Calculated properties

YLuH4S4Cl2 in Pm was studied in HSE (remark: doubtful: it includes the strain energy of another functional's geometry), where its energy of mixing from LuH2S2Cl and YH2S2Cl in the P21/m structure equals 0.535 meV/atom.